According to DFT (r2SCAN), Hf3Ge2 (#127) has a net moment of 0.00 μB/atom.
At the DFT (r2SCAN) level, Na3Al3(BO3)4 (#220) shows a net moment of 0.00 μB/atom.
According to r²SCAN+rVV10, Sr2Au5Cd6O2 (I4/mmm) has an energy of formation of -0.90 eV/atom.
According to r²SCAN+rVV10, KTiNi5Te2 (#123) has a volume of 17.5 Å³/atom.